Simulation summary

When ZrSnS2Se2 (P3m1) (-1.2% biaxial strain in the (0001) plane) is calculated with GLLB-SC, the computed lowest direct bandgap is 1.882 eV.
When monoclinic In2GaB2N5 (Cm) is calculated with hybrid DFT (HSE06), the computed lowest direct bandgap is 2.197 eV.
We ran rVV10 on monoclinic C18H10Br2O2S2 (P2_1/c) and found that its computed lowest direct bandgap is 1.112 eV.
We ran hybrid DFT (HSE06) on monoclinic SnFBr (C2/m) and found that its computed lowest direct bandgap is 3.345 eV.